Simulation summary

Q: What does r2SCAN+rVV10 give for a superlattice of alternating rutile TiO2 and HfO2 layers in the (100) orientation (7/1 cation-layer period, stress-free, P2/m symmetry, axes of the parent rutile cell) (remark: this method missed its lab check; the rutile cell can't hold a distortion that may lower it; functionals disagree on whether it's polar; undoped rutile TiO2 comes out much too soft)?
A: The frequency of the a-polarised soft phonon is 121 1/cm, the soft-mode frequency ωs in the b direction is 120 1/cm, the soft-mode frequency (E ∥ c) is 22 1/cm, the soft-mode fraction of the ionic dielectric constant along a is 0.16, the soft-mode fraction of the ionic dielectric tensor component ε_ion,bb is 0.78 and the soft-mode dielectric strength normalised to the sum over all polar phonons (E ∥ c) is 0.90.